Calculated properties

a mean-field microkinetic model on rev-vdW-DF2 (worse than guessing on published processes) predicts that thermal ALD of Ru on Ru(0001) from RuH2(PF3)4, then HCHO (doses: 10 Pa for 2 s then 100 Pa for 10 s, with 5 s purges) (remark: this model missed its lab check; unlimited, CVD-like growth from an endless supply of gas, with solid C favoured) has a net growth per cycle of ruthenium at a deposition temperature of 100 °C of 0.20 atoms/nm² and a net growth per cycle of ruthenium at a deposition temperature of 200 °C of 0.38 atoms/nm².